Simulation summary

According to CCSD(T)//PBE0-D3(BJ), the gas-phase reaction TaF4(OtBu) → TaF4(OH) + Me2C=CH2 (remark: not checked against measurements) has a 298 K reaction enthalpy of 88.4 kJ/mol.

At the ωB97M(2)//PBE0-D3(BJ) level, the gas-phase reaction Al(CH3)2Cp → Al(CH3)2 + Cp (remark: not checked against measurements) shows a ΔHr(T = 298 K) of 343.0 kJ/mol.

According to ωB97M-V//ωB97X-D3(BJ), the gas-phase reaction Al(CH3CH(CH3)O)(CH3)2 + Si(O)(OSiH3)3 → Al(CH3CH(CH2)O)(CH3)2 + Si(OH)(OSiH3)3 (second reactant: a molecular model of a non-bridging oxygen, which is an Si-O radical; surface modeled: silica) (remark: not checked against measurements; the pair has a much lower bound form, so the molecule may stay on the site instead) has a ΔHr(T = 298 K) of -78.8 kJ/mol, a Gibbs free energy change for the reaction at 100 °C and 1 bar of -75.9 kJ/mol, a Gibbs free energy change for the reaction at 200 °C and 1 bar of -75.9 kJ/mol, a Gibbs free energy change for the reaction at 300 °C and 1 bar of -76.4 kJ/mol and a Gibbs free energy change for the reaction at 400 °C and 1 bar of -77.0 kJ/mol.

At the ωB97M-V//ωB97X-D3(BJ) level, the gas-phase abstraction Rh(Me-amd)(CO)2 + H → Rh(CH3NC(CH3)NCH2)(CO)2 + H2 (Me-amd: N,N'-dimethylacetamidinate) (remark: this method missed its lab check on transition metals' reaction enthalpies) shows a ΔHr(T = 298 K) of -74.2 kJ/mol, a Gibbs free energy change for the reaction at 100 °C and 1 bar of -76.0 kJ/mol, a Gibbs free energy change for the reaction at 200 °C and 1 bar of -77.0 kJ/mol, a Gibbs free energy change for the reaction at 300 °C and 1 bar of -78.1 kJ/mol and a Gibbs free energy change for the reaction at 400 °C and 1 bar of -79.4 kJ/mol.

At the r2SCAN+rVV10//PBE0-D3(BJ) level, the gas-phase reaction tmeda → 2 CH3N(CH2)CH3 (tmeda: tetramethylethylenediamine) (remark: not checked against measurements) shows a ΔHr(T = 298 K) of 265.7 kJ/mol.

At the CCSD(T)//PBE0-D3(BJ) level, the gas-phase reaction AlMe2(vinyl) → AlHMe2 + C2H2 (remark: not checked against measurements) shows a 298 K reaction enthalpy of 178.2 kJ/mol.

At the PBE0-D3(BJ) level, the gas-phase reaction Zn(hfac)2 + H2O → Zn(OH)(hfac) + Hhfac (hfac: hexafluoroacetylacetonato) (remark: not checked against measurements) shows a 298 K reaction enthalpy of 107.2 kJ/mol and a ΔS(298 K, 1 bar) for the reaction of 62 J/(mol K).

At the rev-vdW-DF2//PBE0-D3(BJ) level, the gas-phase reaction Ti(N(CH3)2)3Cp → Ti(N(CH3)2)3 + Cp (remark: not checked against measurements) shows a ΔHr(T = 298 K) of 341.8 kJ/mol.